{"formula": "tetragonal Re₃W₄", "sg": "#107", "xc": "PET-OMat-S (machine-learned potential)", "E_form [eV/atom]": 0.10}
{"formula": "monoclinic disilver carbonate (Ag₂CO₃)", "sg": "#11", "case": "(001) face, 15.0 Å thick", "xc": "PET-OMat-S+D3(BJ) (machine-learned potential)", "γ_surf [J/m2]": 0.65}